Task: estimate the HSE result for BiSnSbO6 [#163].
Answer: electronic permittivity 4.44, refractive index 2.11, birefringence 0.037, reflectance below the gap 0.127 and electronic polarisability 15.7 Å³ per formula unit

Task: estimate the HSE result for AuAlTe2 [Ibam].
Answer: electronic permittivity 7.98, refractive index 2.82, birefringence 0.349, reflectance below the gap 0.228 and electronic polarisability 19.5 Å³ per formula unit

Q: What does r²SCAN and r²SCAN+rVV10 give for MgAs2Te4 [R-3m]?
A: The electronic permittivity is 23.6, the ionic permittivity is 103, the refractive index is 4.86, the birefringence is 1.151, the reflectance below the gap is 0.434 and the electronic polarisability is 41.2 Å³ per formula unit.

Task: estimate the HSE result for AsSe2 [#12].
Answer: electronic permittivity 15.2, refractive index 3.89, birefringence 1.801, reflectance below the gap 0.350 and electronic polarisability 14.7 Å³ per formula unit

Task: estimate the HSE result for NaGdTiO4 [Pbcm].
Answer: electronic permittivity 3.87, refractive index 1.97, birefringence 0.085, reflectance below the gap 0.106 and electronic polarisability 10.3 Å³ per formula unit

Q: What does r²SCAN+U and HSE06 give for Sr8V6O19 [#5]?
A: The electronic permittivity is 4.90, the ionic permittivity is 18.7, the refractive index is 2.21, the birefringence is 0.063, the reflectance below the gap is 0.143 and the electronic polarisability is 57.0 Å³ per formula unit.

Q: What does HSE give for BiScCr2O6 [#146]?
A: The electronic permittivity is 5.43, the refractive index is 2.33, the birefringence is 0.035, the reflectance below the gap is 0.160 and the electronic polarisability is 16.0 Å³ per formula unit.

Task: estimate the r²SCAN result for Rb(HF)(H2PO4) [#33].
Answer: electronic permittivity 2.15, ionic permittivity 3.73, refractive index 1.47, birefringence 0.039, reflectance below the gap 0.036 and electronic polarisability 8.29 Å³ per formula unit